Computed values

Task: estimate the HSE06 result for CaB3O3(OH)5·H2O (P-1).
Answer: theoretical E<sub>g</sub> (direct) 7.58 eV and theoretical electronic band gap E<sub>g</sub> with SOC included 7.58 eV

Task: estimate the HSE06 result for Ag2TeO4 (Pbam).
Answer: theoretical E<sub>g</sub> (direct) 0.95 eV, theoretical electronic band gap E<sub>g</sub> with SOC included 0.89 eV and theoretical smallest direct gap including spin–orbit coupling (SOC) 0.94 eV

Task: estimate the HSE06 result for orthorhombic Cl7 Ga3 (Pna2<sub>1</sub>, no. 33).
Answer: theoretical E<sub>g</sub> (direct) 5.06 eV and theoretical electronic band gap E<sub>g</sub> with SOC included 5.05 eV

Q: What does r2SCAN give for monoclinic As1 Au1 O4 Pb1 (P2/c, no. 13)?
A: The theoretical E<sub>g</sub> (direct) is 1.51 eV and the theoretical electronic band gap E<sub>g</sub> with SOC included is 1.26 eV.